Simulation summary

## Hg2SeTe (space group R3m)
DFT (LDA) results
remark: doubtful
Debye temperature from elastic wave velocities: 132.4 K

## CaTiO$_2$Se (space group No. 156)
DFT-PBE results
Debye temperature from elastic wave velocities: 399.6 K

## R8 silicon
DFT-PBEsol results
remark: doubtful
Debye temperature from elastic wave velocities: 625.2 K
measured: Si (Fd-3m): Debye temperature 645 K (single crystal, 280 K)

## tungsten(VI) oxide (space group No. 221)
DFT-r2SCAN results
Debye temperature from elastic wave velocities: 610.5 K
measured: WO3 (phase not stated): Debye temperature 380 K (1 to 55 K, calorimetric, heat capacity)

## wurtzite GaAs (space group P63mc)
DFT (LDA) results
Debye temperature from elastic wave velocities: 339.5 K
measured: GaAs (F-43m): Debye temperature 345 K

## In4GaBSb6 (space group Cm)
PET-OMAD-S (machine-learned potential) results
Debye temperature from elastic wave velocities: 203.3 K

## chalcopyrite MgSnAs$_2$ (space group No. 122)
DFT-PBEsol results
Debye temperature from elastic wave velocities: 243.5 K

## cadmium chloride (space group No. 58), cell parameters taken from CaCl$_2$
DFT (LDA) results
Debye temperature from elastic wave velocities: 192.8 K

## ScBiAl$_2$O$_6$ (space group No. 146)
DFT-PBE results
Debye temperature from elastic wave velocities: 565.4 K

## CoFe (space group No. 221)
DFT-PBEsol results
Debye temperature from elastic wave velocities: 505.4 K

## NaInF$_4$ (space group No. 166)
DFT-PBE results
Debye temperature from elastic wave velocities: 317.0 K

## Sn$_2$GePb$_2$ (space group No. 44)
DFT (LDA) results
Debye temperature from elastic wave velocities: 177.7 K

## Cs$_2$Cd$_2$Br$_3$F$_3$ (space group No. 166)
DFT-PBEsol results
Debye temperature from elastic wave velocities: 219.9 K

## HfZrTi4N6 (space group C2/m)
DFT-PBEsol results
Debye temperature from elastic wave velocities: 753.2 K

## Mg$_2$SnSe$_3$ (space group No. 164)
DFT-PBE results
Debye temperature from elastic wave velocities: 297.7 K

## CdZn3SSe3 (space group R3m)
DFT (LDA) results
Debye temperature from elastic wave velocities: 263.3 K

## perovskite SrTaNO$_2$ (space group No. 140)
PET-MAD-S 1.6 (machine-learned potential) results
Debye temperature from elastic wave velocities: 546.0 K

## GeSi$_5$ (space group No. 156)
DFT-r2SCAN results
Debye temperature from elastic wave velocities: 583.0 K

## Li$_4$PbSe$_2$I$_2$ (space group No. 123)
DFT-PBE results
Debye temperature from elastic wave velocities: 178.8 K

## CdZn$_4$S$_3$Se$_2$ (space group No. 160)
DFT-PBEsol results
Debye temperature from elastic wave velocities: 283.8 K

## KBiO$_2$ (space group No. 166)
DFT-r2SCAN results
Debye temperature from elastic wave velocities: 315.8 K

## ordered In$_{0.5}$Al$_{0.5}$As (space group No. 156)
DFT-PBEsol results
Debye temperature from elastic wave velocities: 289.1 K

## In$_2$AlP$_2$Sb (space group No. 119)
PW91 results
Debye temperature from elastic wave velocities: 279.5 K

## Sr$_2$AlMnO$_5$F (space group No. 47)
DFT-PBEsol results
remark: not the ground state
Debye temperature from elastic wave velocities: 680.2 K

## MgAl (space group P-6m2)
MACE-MPA-0 (machine-learned potential) results
Debye temperature from elastic wave velocities: 373.4 K

## HgPbTe$_2$ (space group No. 123)
vdW-DF2 results
Debye temperature from elastic wave velocities: 132.2 K

## Ba$_2$TiPbO$_6$ (space group No. 38)
DFT-PBEsol results
Debye temperature from elastic wave velocities: 409.8 K

## ZrTiCo$_2$As$_2$ (space group No. 115)
DFT-PBEsol results
Debye temperature from elastic wave velocities: 473.0 K

## InAl$_3$AsSb$_3$ (space group No. 8)
PET-OMat-S (machine-learned potential) results
Debye temperature from elastic wave velocities: 259.4 K

## ordered NiAs$_{0.5}$Sb$_{0.5}$ (space group No. 187)
DFT-PBE results
Debye temperature from elastic wave velocities: 296.7 K

## HfSi$_5$N$_8$ (space group No. 166)
GFN1-xTB (tight binding) results
Debye temperature from elastic wave velocities: 829.4 K

## ScTaO4 (space group P-1)
DFT-PBEsol results
Debye temperature from elastic wave velocities: 541.5 K